{"compound": "single copper adatom on Ru(0001) whose surface layer is a quarter W", "method": "r2SCAN+rVV10", "remark": "the added element's arrangement is assumed", "nearest-neighbor Ru distance at the saddle point of the minimum-barrier hop [Å]": 2.41, "vertical distance above the clean surface's outermost atom at the saddle of the minimum-barrier hop [Å]": 2.01, "Bader charge in the transition state (TS) of the easiest hop [e]": -0.01, "magnitude of the adatom's Hirshfeld spin moment at the transition state of the lowest-barrier hop [Bohr magnetons]": 0.00}